- amorphous oxide with a metal composition of In:Ga:Zn = 10:1:1, O atom (bonded to 3 In and 1 Ga; 3.48 Å from the defect) at an O vacancy (charge 0; the missing O was bonded to 3 In; nearest metals In at 1.9 Å, In at 2.0 Å, In at 2.3 Å, In at 3.5 Å and In at 3.8 Å): r²SCAN (remark: not checked against measurements; a learned potential made the glass; it may ionize in a larger cell; with the core hole its sign may differ) O 1s XPS binding energy shift (initial-state approximation) referenced to the mean of all O sites in the defect-free film 0.25 eV, initial-state O 1s core-level shift (CLS) from the same atom's binding energy in the pristine structure -0.18 eV
- Si(111) capped by a monolayer of Cl, one on each topmost Si, etch step F(g) → F (on its neighbour Si), with the surface's Si-Si parted (the first reaction of F• near the Si-Si back bond of (*Si)2SiCl2; once the site has reacted with 1 Cl2), 1.15 nm² supercell: RPBE//r2SCAN+rVV10 (remark: not checked against measurements; an adsorbed atom starts beneath the surface; includes the strain of a crowded layer) ΔE from the separated reactants to the product -3.27 eV
- silver incorporated on the ruthenium sublattice at the Σ5 (310) symmetric tilt grain boundary about [001] in CsCl-type RuAl, with 1.18 solute atoms per square nanometre: r²SCAN (remark: the solute's site lies off the boundary plane) d_min(Ag-Al) 2.40 Å, d_min(Ag-Ru) 2.68 Å, silver solute charge by Bader partitioning -0.56 e, expansion normal to the boundary relative to the clean boundary 0.04 Å
- amorphous SiO2 of low density, one CO2 molecule, at one cell's bottleneck, in a ring of 12 Si and 12 O atoms, centred 2.91 Å from the nearest atom of the undisturbed glass, closest contact O to O 2.93 Å, at the transition state: r2SCAN+rVV10 (remark: the glass is a bond-switching model; one of the path's saddles is unconfirmed, so the barrier may be too low; the top is approximate, as no saddle converged) harmonic wavenumber ν̃ of the highest-frequency guest mode in a rigid glass matrix 2410 cm-1, 2nd highest harmonic frequency of the guest (host atoms fixed) 1350 cm-1, 3rd highest harmonic frequency from the guest-only partial Hessian 640 cm-1, 4th highest harmonic frequency of the guest (host atoms fixed) 640 cm-1, 5th highest harmonic frequency of the guest (host atoms fixed) 100 cm-1, 6th highest harmonic frequency of the guest (host atoms fixed) 80 cm-1
- Ta on Ru's site in amorphous Ru50Ta50, mean over sites: RPBE on r2SCAN geometries (remark: the same calculation in r2SCAN missed its lab check; a learned potential made the glass; only 2 sites gave a value; sites were chosen for an easy hop of the host's atom) ΔEa vs Ru self-diffusion, vacancy hop (barrier difference − binding) -0.19 eV
- MoI2 on the (321) surface of molybdenum: rev-vdW-DF2 (remark: some starts fell apart, so it may be short-lived) sum of net atomic Bader charges over the adsorbate -0.76 e, work function shift on adsorption at 1 adsorbate per 1.11 nm² -0.15 eV, wavenumber of the stiffest harmonic adsorbate mode 215 cm-1
- β-Ga2O3 (C2/m) with Cl on 5.56% of the O sites (3.2×10²¹ cm⁻³), periodic array of neutral dopants, site beside 3 Ga (1 of them tetrahedral), at the undoped r2SCAN lattice, no spin-orbit coupling: HSE06 on r2SCAN geometries (remark: not checked against measurements) height of the Fermi level above the conduction band bottom for rigid-band doping of the pure crystal to the same free-electron density 1.933 eV, rigid-band DOS at EF of the host at the same n-type carrier concentration 3.4e+21 per eV per cm³
- a-InGaO (In:Ga = 3:1), O atom (bonded to 3 In at 2.02 to 2.18 Å), pristine, quenched model 1: r2SCAN with semicore states (remark: such values missed their lab check; a learned potential made the glass) ¹⁷O quadrupole coupling C_Q (eQV_zz/h) 4.58 MHz
- hydrogen-passivated silicon (001) 2×1 surface having SB steps without rebonded edge atoms, reaction Cl(g) + H* → HCl(g) (abstraction by a radical) at a surface Si atom at a step's edge, 4.73 nm² supercell: transition-state theory on RPBE//r2SCAN+rVV10 (remark: r2SCAN+rVV10 missed its lab check on barriers; a barrierless path may exist; an electron probably moves on adsorption; other bonds change too; the surface has already gained unpaired spins) log10 of the rate constant in s⁻¹ from the adsorbed state at 400 °C 7.6, log10 of the rate constant in s⁻¹ from the adsorbed state at 600 °C 9.1, log10 of the rate constant in s⁻¹ from the adsorbed state at 800 °C 10.1, log10 of the rate constant in s⁻¹ from the adsorbed state at 1000 °C 10.7
- amorphous In2O3, O atom (bonded to 4 In; 3.18 Å from the defect) at an O vacancy holding two H (charge 0; as two H on metals; the missing O was bonded to 4 In; nearest metals In at 2.1 Å, In at 2.4 Å, In at 2.7 Å, In at 2.8 Å and In at 3.5 Å): HSE06 on r2SCAN geometries (remark: such values missed their lab check; a learned potential made the glass; includes a lasting rearrangement of the glass) ¹⁷O quadrupole coupling C_Q (eQV_zz/h) -3.31 MHz
- Rh (Fm-3m, cubic), substrate-free layer, 1.71 nm thick, parallel to the (100) plane, at 300 K, for charge transport in the [001] direction in a slab of 9 atomic planes: RPBE on rescaled r2SCAN geometries (remark: not checked against measurements) Sharvin conductance per unit width with EF shifted by -0.2 eV 41.6 G₀/nm, Sharvin conductance per unit width with EF shifted by -0.1 eV 39.7 G₀/nm, Sharvin conductance per unit width with EF shifted by +0.1 eV 42.7 G₀/nm, Sharvin conductance per unit width with EF shifted by +0.2 eV 41.6 G₀/nm
- polar o-Hf0.5Zr0.5O2 with 3.12% of the cations replaced by Si, fully relaxed, one Zr16Hf15SiO64 SQS, lowest unconstrained polarization switching pathway found for 32 f.u.: HSE06 on r2SCAN+rVV10 geometries calculated VBM–CBM gap (at the transition state) 5.84 eV
- (10-14) surface of MgCl2, reaction Mg(PMe3)2* + 2 Cl* → Mg vacancy + MgCl2(PMe3)2(g) at a top Mg atom (originally bonded to 5 Cl), 1.56 nm² supercell: RPBE//r2SCAN+rVV10 (remark: not checked against measurements; a state may be metastable) energy to desorb the etch product 0.25 eV
- wurtzite AlN with Sc on 50% of the cation sites, (0001) film at +2% biaxial strain, one quasi-random Al24Sc24N48 cell: r2SCAN+rVV10 (remark: not checked against measurements) lattice constant a 3.452 Å, unit-cell edge c 4.591 Å
- gas-phase dissociative ionization e⁻ + GaMe2(NiPr2) → GaMe(NiPr2) + CH3⁺ + 2 e⁻: ωB97M-V//ωB97X-D3(BJ) (remark: not checked against measurements) Eth (thermochemical, 0 K) 13.04 eV
- Al(N(CH3)2)F2 adsorbed on Al-terminated Al3Ti(110): detailed balance with unit sticking on optB88-vdW//rev-vdW-DF2 (remark: the same calculation in rev-vdW-DF2 missed its lab check on binding energies) desorption rate constant at 200 °C, log10(k/s⁻¹) -7.9, desorption rate constant at 300 °C, log10(k/s⁻¹) -3.4, desorption rate constant at 400 °C, log10(k/s⁻¹) -0.2
- In2O3 (space group Ia-3) with 6.25% of the In atoms replaced by Mo (1.9×10²¹ cm⁻³), periodic supercell, dopant charge state q = 0, site next to 6 O, undoped r2SCAN cell parameters, site point group -3, SOC not included: r²SCAN (remark: not checked against measurements; another form is close in energy, and other methods may prefer it; dopant states pin the Fermi level, so the carrier count is an estimate) total magnetization per dopant atom 2.81 μB, on-site magnetic moment of molybdenum 2.35 μB, magnetic moment on the atoms neighboring Mo 0.03 μB
- AlN (wurtzite), Si content 6.25% of cation sites, compensating cation vacancies 2.08% of cation sites, zero pressure, one Al44Si3N48 SQS, single-domain state: r2SCAN+rVV10 clamped-ion term e33^(0) -0.43 C m⁻², e33, ionic part 1.94 C m⁻², clamped-ion component C33 of the elastic tensor 481 GPa
- Ge, monovacancy adjacent to the H interstitial, at the measured lattice, charge -3, C3v symmetry, atom: the defect's H, with 1 Ge as neighbours: r²SCAN (remark: the cell may be too small) on-site IFC along the stiffest principal axis (rest of the lattice fixed) 14.9 eV/Å², on-site force constant along the intermediate principal axis (all other atoms fixed) 0.73 eV/Å², lowest eigenvalue of the single-atom Hessian (all other atoms frozen) 0.70 eV/Å², harmonic zero-point energy difference (H minus D) 52 meV
- rock salt GaN with Zn on 16.7% of the cation sites and Ti on 16.7% of the cation sites, stress-free, one quasi-random Ga32Zn8Ti8N48 cell: DFT-LDA (remark: the same calculation in r2SCAN+rVV10 missed its lab check) energy difference from the wurtzite phase, E − E_wurtzite 555.9 meV per formula unit
- an extra Rh atom in amorphous Ti37Al27C36, relaxed from the largest voids, mean over sites: r²SCAN (remark: this method missed its lab check; a learned potential made the glass; other atoms move most in some hops; some hops don't start from their lowest state; single hops understate the barrier to diffusion) lowest barrier for a single hop 0.75 eV, E_sol(TS) of the lowest-barrier hop, ref. bulk Rh -0.70 eV
- hydroxylated monoclinic HfO2(-111) surface (2.3 terminal OH/nm², 2.3 bridging OH/nm²), I atom (in HfI2; bonded to Hf) of the adsorbed product of the step O-H* + O-HfI3* → (O)2HfI2* + HI (earlier: HfI4 binds at O-H and loses I as HI), adsorbate coverage of 0.76 per nm²: r2SCAN ΔSCF on r2SCAN+rVV10 geometries (remark: its lab check passed, but had no case like this; the product may have lower forms) I 3d5/2 BE (vs. E_vac of the adsorbate-free surface, one-point calibration to experiment) 624.15 eV
- single H atom bound to the Ru(10-15) slab already carrying 2.4 C2H5C5H4 fragments per nm², supercell area of 1.69 nm²: r2SCAN+rVV10//rev-vdW-DF2 (remark: the same calculation in rev-vdW-DF2 missed its lab check on clean surfaces; the clean surface's cell may differ in width) E_ads − E_ads(clean surface), positive if weaker 0.14 eV
- NiYSi (Pnma, orthorhombic), geometry optimized at the r²SCAN level, axis convention b < a < c: LAK + Boltzmann transport with a constant mean free path (remark: the same calculation in r2SCAN missed its lab check; so anisotropic that a polycrystal's value can lie far from the mean) low-field ordinary Hall constant at 295 K for a field applied along the a direction (positive if hole-like) 4.75 ×10⁻¹⁰ m³/C, low-field ordinary Hall constant at 295 K for a field applied along the b direction (positive if hole-like) -1.48 ×10⁻¹⁰ m³/C, initial slope dρ_H/dB of the ordinary Hall resistivity at 295 K for B ∥ c (negative if electron-like) 3.11 ×10⁻¹⁰ m³/C, directional mean of the ordinary Hall coefficient for ωcτ ≪ 1 at 295 K (RH < 0 for electrons) 2.13 ×10⁻¹⁰ m³/C
- Ge(OSiH3)2(SiH3)-SiH3 + CH3C(O)OOH reaction in water (Ge–Si bond oxidation, cluster model of SiGe under native oxide), stepwise oxidative pathway, 1 M etchant, 3 added explicit waters: ωB97M-V/SMD//B3LYP-D4 (remark: this method missed its lab check) Gibbs energy change ΔG for forming the prereaction complex from the separated reactants at 25 °C 19.9 kJ/mol, ΔG‡(TS1) relative to separated reactants (Ge–O formation + 3 H transfers, 25 °C) 67.2 kJ/mol, ΔG of the first intermediate (adduct) vs. separated reactants at 25 °C 60.4 kJ/mol, Gibbs energy of the second transition state relative to the separated reactants (Si-O forms and Ge-O breaks, 25 °C) 82.0 kJ/mol, Gibbs energy of the second intermediate relative to the separated reactants (with the bond whole, 25 °C) 68.5 kJ/mol, Gibbs energy of the third transition state relative to the separated reactants (Ge-O forms, Ge-Si breaks, O-O breaks and H transfer, 25 °C) 79.1 kJ/mol
- a-Ta2O5 (4.7 OH/nm²), reaction O-H* + Ru(EtCp)(dmpd) → O-Ru(EtCp)* + Hdmpd (Ru(EtCp)(dmpd) = (2,4-dimethylpentadienyl)(ethylcyclopentadienyl)ruthenium), surface cell area 1.27 nm²: ωB97M-V//r2SCAN+rVV10 (remark: not checked against measurements; one patch of a glass that a learned potential made; the slab has a lower form) reaction energy before product desorption, relative to the separated reactants -1.00 eV, overall reaction energy, separated reactants to separated products 0.90 eV, annealed-surface reaction energy, separated reactants to separated products 0.09 eV, byproduct desorption energy, E_des 1.90 eV
- wurtzite AlN with Sc on 8.33% of the cation sites, (0001) film at +2% biaxial strain, one quasi-random Al44Sc4N48 cell, uniform polarization reversal through the layered hexagonal structure: GGA-PBEsol (remark: not checked against measurements) polarization switching barrier 199.0 meV per formula unit, reaction energy of polarization switching, E_final − E_initial, without dopant rearrangement 0.0 meV per formula unit
- gas-phase dissociation 4-FC6H4NH2 → C6H4F (SMILES Fc1cc[c]cc1) + NH2, parent molecule: 4-fluoroaniline: CCSD(T)//ωB97X-D3(BJ) (remark: not checked against measurements) bond dissociation energy at 0 K 4.39 eV
- C at the asymmetric 61.9° grain boundary (1 -5 5)/(-7 -1 1) (Σ17) in fluorite CoSi2, energetically lowest configuration sampled, 3.96 solute atoms per square nanometre: GGA-PBEsol (remark: not checked against measurements; a lower structure may exist) mean E_seg per solute atom (vs. most stable site in bulk CoSi2, negative = bound) -1.46 eV
- Zn0.67Mg0.33O:Se (wurtzite, 2.08% of anion sites substituted), fully relaxed, single Zn32Mg16O47Se SQS: r²SCAN (remark: not checked against measurements) c-axis longitudinal acoustic velocity with piezoelectric stiffening 6.74 km/s
- gaseous Al(O2CH)3, name: tris(formato)aluminium: ωB97M-V//ωB97X-D3(BJ) change in cation energy upon geometry optimization from the neutral structure (cation rearranges) -1.42 eV
- gas-phase dissociative ionization e⁻ + PMe2(NHtBu) → PMe(NHtBu) + CH3⁺ + 2 e⁻: ωB97M-V//ωB97X-D3(BJ) (remark: not checked against measurements) Eth (thermochemical, 0 K) 12.72 eV